Calculated properties

clean (100) surface of TiN, surface N atom (bonded to 4 Ti, and to Si of the adsorbate; 0.5 Å above the adsorbate-free surface's top heavy atom) beside intact adsorbed Si(nPr)Cl3, coverage 0.86 per nm² / r2SCAN+rVV10 (remark: at best metastable, as a reacted form is lower; a bond of the surface opens) / shortest N-Ti bond distance 2.26 angstrom / maximum N–Ti bond length 2.34 angstrom / N–Si bond length to the adsorbate 1.73 angstrom